DFT results

GFN1-xTB (tight binding) run on CuAu-ordered GaP0.5As0.5, -2% isotropic strain within the (001) plane finished: energy relative to the unstrained cell = 6.082 meV/atom, mean in-plane stress, positive in tension = -2.137 GPa
MACE-MPA-0 (machine-learned potential) run on CuAu-I-type GaAs0.5Sb0.5, +2.4% biaxial (001) strain at constant perpendicular cell length finished: energy relative to the unstrained cell = 10.14 meV/atom, mean in-plane stress, positive in tension = 2.412 GPa
DFT (PBE) run on BiNaF2Br2 (space group No. 99), +1% isotropic strain within the (001) plane finished: energy relative to the unstrained cell = 0.503 meV/atom, mean in-plane stress, positive in tension = 0.493 GPa
PET-OMat-S (machine-learned potential) run on Hf2ZrTaSe8, sheet, -0.5% uniaxial strain in its plane, at right angles to a shortest lattice vector finished: energy relative to the unstrained cell = 0.188 meV/atom, uniaxial stress, positive in tension = -0.316 N/m
PET-OMAD-S (machine-learned potential) run on Sn2GeC (space group No. 24), +2.4% isotropic strain within the (001) plane finished: energy relative to the unstrained cell = 6.709 meV/atom, mean in-plane stress, positive in tension = 2.038 GPa
RPBE run on ZnTe (space group F-43m), +1.6% uniaxial strain along [001] finished: energy relative to the unstrained cell = 0.933 meV/atom, uniaxial stress, positive in tension = 0.630 GPa
DFT-LDA run on tsumoite (BiTe), -1.2% isotropic strain within the (0001) plane finished: energy relative to the unstrained cell = 2.173 meV/atom, mean in-plane stress, positive in tension = -0.882 GPa
GFN1-xTB (tight binding) run on WS2, two-dimensional crystal, strained +1% along both in-plane axes finished: energy relative to the unstrained cell = 2.408 meV/atom, mean in-plane stress, positive in tension = 1.266 N/m
SevenNet-0 (machine-learned potential) run on MgZnSn2O6 (space group R3), +2% biaxial strain in the (11-20) plane finished: energy relative to the unstrained cell = 6.169 meV/atom, mean in-plane stress, positive in tension = 4.038 GPa
PET-OMat-S (machine-learned potential) run on NiSi (space group No. 59), -2.25% [100] uniaxial strain, lateral dimensions fixed finished: energy relative to the unstrained cell = 4.157 meV/atom, uniaxial stress, positive in tension = -5.236 GPa
DFT (PBEsol) run on Ga4MgCdO8 (space group No. 216), +2% biaxial (001) strain at constant perpendicular cell length finished: energy relative to the unstrained cell = 9.134 meV/atom, mean in-plane stress, positive in tension = 6.752 GPa
SevenNet-l3i5 (machine-learned potential) run on NbTaCN (space group No. 6), +2% biaxial (001) strain at constant perpendicular cell length finished: energy relative to the unstrained cell = 19.95 meV/atom, mean in-plane stress, positive in tension = 13.46 GPa